Calculated properties

| formula | space group | case | theory | remark | result |
|---|---|---|---|---|---|
| boundary diffusion of interstitial N along the [001]-axis Σ5 (310) symmetric tilt grain boundary in CsCl-type NiAl | - | - | DFT-PBEsol | not checked against measurements | E_seg relative to the same defect in bulk NiAl (negative = bound) -1.27 eV |
| surface reaction CH3CH2I_ads → C2H5_ads + I_ads on Rh(111) with 3.0 × 10¹⁴ cm⁻² of preadsorbed CH2CHCH2 | - | lateral cell area: 1.01 nm² | optB88-vdW//rev-vdW-DF2 | the same calculation in rev-vdW-DF2 missed its lab check on clean surfaces' barriers; any barrier to entering the layer is left out | transition-state level on the energy profile, with the gas-phase reactant as zero -0.52 eV |
| gas-phase oxidative addition Rh(acac)(cod) + N2H4 → Rh(acac)(NH2)2(cod) | - | acac: acetylacetonate, cod: 1,5-cyclooctadiene | transition-state theory with Eckart tunneling on ωB97M-V//ωB97X-D3(BJ) | this method missed its lab check on rates; spin-contaminated; may be far slower at low pressure | log10 rate constant (cm3 molecule-1 s-1, 100 °C, high-P limit) -44.7; log10 rate constant (cm3 molecule-1 s-1, 200 °C, high-P limit) -38.3; log10 rate constant (cm3 molecule-1 s-1, 300 °C, high-P limit) -34.1; log10 rate constant (cm3 molecule-1 s-1, 400 °C, high-P limit) -31.1 |
| rhodium silicide | Pnma | bound P–vacancy pair, with the vacancy on the Si site,, P adjacent to 6 Rh and 2 Si, including the cost of creating the Si vacancy, relative to gas-phase P2 and pure silicon | r2SCAN+rVV10 on rescaled r2SCAN geometries | not checked against measurements | solution energy E_sol excluding zero-point energy -0.95 eV; ZPE-corrected solution energy (ZPE from r2SCAN) -0.92 eV |
| gaseous CoMe(CO) | - | name: carbonyl(methyl)cobalt | G0W0@ωB97X-D3(BJ)//ωB97X-D3(BJ) | not checked against measurements | binding energy of the occupied level numbered 7 from the HOMO, degenerate sets counted once 10.5 eV; binding energy of the occupied level numbered 8 from the HOMO, degenerate sets counted once 11.0 eV; binding energy of the occupied level numbered 9 from the HOMO, degenerate sets counted once 12.8 eV; binding energy of the occupied level numbered 10 from the HOMO, degenerate sets counted once 12.8 eV; binding energy of the occupied level numbered 11 from the HOMO, degenerate sets counted once 16.2 eV; binding energy of the occupied level numbered 12 from the HOMO, degenerate sets counted once 16.3 eV |
| wurtzite AlN | P63mc | Cr on Al's site, charge -1, spin 2, about C3v symmetry, nucleus: N with 4 Al at 1.87 to 1.90 Å, 4.8 Å from the atom with the most spin, mean of 6 alike | r2SCAN on HSE06 geometries | in a test radical the isotropic part was over 25% off the all-electron value | isotropic ¹⁴N hfcc 0.53 MHz; dipolar hyperfine coupling T of ¹⁴N (A∥ = A_iso + 2T) 0.09 MHz |
| free-standing (101) slab of monoclinic (P21/c) Hf0.5Zr0.5O2 with 8 cation layers | - | Hf planes alternating with Zr planes, H2O coverage: 2 per 41 Å² cell on each face | r2SCAN+rVV10 | this method missed its lab check | surface energy per unit area (mean of both faces, relative to the crystal and free H2O at 0 K) 0.5 J m-2; energy of adsorption on the initially bare film, per H2O (negative when energetically favoured) -1.992 eV |
| otherwise H-covered Si(110) | - | band of the symmetric Si-Cl stretch of Cl bonded to Si (mixed with the motion of the slab's own bonds; Si-Si stretch of Si bonded to three Cl and Si; the lower in wavenumber of 2 such; one mode per cell) at the reacting site after the step SiCl4(g) → SiCl3* + Cl* (at two bonded surface atoms (bare Si and bare Si)), 1.3 nm² cell | rev-vdW-DF2 | the product may have lower forms | avg. bond length (stretching bonds) 2.065 Å |
| gas-phase protolysis Sc(MeCp)3 + CH3OH → Sc(CH3O)(MeCp)2 + MeCpH | - | MeCpH: 1-methylcyclopentadiene | ωB97X-D3(BJ) | - | ΔS_rxn at 298 K and 1 bar 52.2 J/(mol K); ZPE correction to ΔH_rxn -4.8 kJ mol⁻¹ |
| Si-substituted perovskite BaZrO3 (1 Si on Zr sites per 8 formula units) | - | no residual stress, S.G. P1, a ≤ b ≤ c in the pseudocubic frame | DFT (LDA) | the same calculation in PBEsol on the r2SCAN+rVV10 structure missed its lab check | high-frequency dielectric constant along a 4.90; high-frequency relative permittivity ε∞ in the b direction 4.90; optical dielectric constant along the c axis 4.90 |
| a free-standing (011) film of 6 cation layers cut from polar orthorhombic (Pca21) HfO2 | - | polar axis c, 1×2 cell, with 1 × (O²⁻ added on the positive face and O²⁻ taken off on the negative face) per 74 Å² cell | LDA on r2SCAN+rVV10 geometries | not checked against measurements; the bare film is only metastable | energy change ΔE on adding charges to the faces of the bare film, per pair (negative if exothermic) -2.235 eV |
| Ga dangling bond (backed by three N) with Mg in place of the Ga near the interface of HfO2 on GaN(0001) | - | depth 0.7 Å in the GaN, Ga-polar (0001) face against HfO2, interface 1 | HISS | one site in one model; a hybrid's energy for a metal is a doubtful reference; not checked against measurements | passivation reaction energy (negative if exothermic) exchanging atoms with hcp Mg and α-Ga (Fermi level at mid-gap of GaN) -0.65 eV |
| hexagonal lanthanum oxide | P-3m1 | Zr-N pair (ZrLa–NO), ground-state structure at each charge state q | DFT-r2SCAN | not checked against measurements | relaxation volume in charge state -2 with the Fermi level at the valence band maximum 0.4 Å^3; relaxation volume ΔV_rel of the -2 charge state, Fermi energy at the conduction band edge -0.2 Å^3; ∂E^f/∂ε_biax, (001) plane, tensile ε > 0, q = -2, EF = VBM -83 meV/%; minimum ∂E_form/∂ε over orientations, uniaxial tension along [100] with lateral relaxation, charge state -2, Fermi level at Ev -81 meV/%; maximum strain derivative of the defect formation energy over orientations, uniaxial tension along [100], charge state -2, Fermi level at the VBM 17 meV/% |
| restructured C54 TiSi2(001) with 3.8 N nm⁻² adsorbed on the initially bare surface | - | reaction N(g) → N(surface), A = 1.57 nm² per surface cell | r2SCAN+rVV10 | not checked against measurements; a rebuilt layer, which a real surface needn't reach | ΔEr averaged over coverage from 0 to this value -6.52 eV |
| missing O atom with H added, near the boundary of amorphous La2O3 on amorphous SiO2 | - | 2.4 Å into the a-La2O3 from interface 1 | DFT-r2SCAN | one site in one model; a lower structure may be missing; the passivant doesn't stay bonded at the defect; an unsure charge correction; its depth differs with its charge; not checked against measurements | hydrogen binding energy with respect to interstitial H 5.5 Å into amorphous La2O3 (positive = bound), Fermi level at the valence-band maximum of amorphous La2O3 0.16 eV |
| breaking of the silicon-silicon bond in SiH(SiH3)2-SiH3 (a molecular model of silicon) by the F⁻ ion in water | - | 1 further explicit water, etchant at 1 mol/L, associative path | ωB97M-V/SMD//B3LYP-D4 | this method missed its lab check; with so few waters the barrier may be far off | overall free-energy barrier ΔG‡ (25 °C, largest climb from the reactants or any earlier minimum) 71.3 kJ mol⁻¹; log10 of the per-bond transition state theory rate in s⁻¹ at 25 °C in 1 M etchant 0.3; base-10 logarithm of the second-order rate constant per bond in L/(mol·s) from the Eyring equation at 25 °C and infinite dilution 0.3 |